Simulation summary

At the DFT-r2SCAN level, the (11-20) facet of ordered Cd0.5Hg0.5O (R-3m, No. 166) (film 5.2 angstroms in thickness) shows a CBM depth below vacuum of 4.15 eV.

At the DFT-r2SCAN level, the (11-20) facet of C2 Si1 Ti1 (R3m, No. 160) (film 7.9 angstroms in thickness) (remark: doubtful: the cells may differ in a second way, such as a distortion that only some of them made, so their differences needn't come from the stated change) shows a CBM depth below vacuum of 3.91 eV.

At the vdW-DF level, an isolated sheet of S4 Sc1 Ta1 (P2/m, No. 10) (3 layers thick) shows a CBM depth below vacuum of 6.00 eV.

At the HSE06+D3(BJ) level, an isolated sheet of Ga1 In1 Se3 (Cmc21, No. 36) (1 monolayer) shows a CBM depth below vacuum of 4.51 eV.

At the DFT (LDA) level, an isolated sheet of Hf4 S1 Se9 Ti1 shows a CBM depth below vacuum of 5.41 eV.

At the DFT-PBEsol level, the (010) facet of Co1 P1 Te1 (Pca21, No. 29) (film 5.8 angstroms in thickness) shows a CBM depth below vacuum of 4.40 eV.

At the SCAN+rVV10 level, a slab model of the (100) surface of ordered Hg0.5Zn0.5Se (thickness ≈ 11 Å, indexed as {10-10} in the underlying hexagonal cell) shows a CBM depth below vacuum of 4.60 eV.

At the DFT-PBEsol level, the (11-20) facet of Li2 Na2 P2 Sr1 (R-3m, No. 166) (film 6.6 angstroms in thickness) shows a CBM depth below vacuum of 2.85 eV.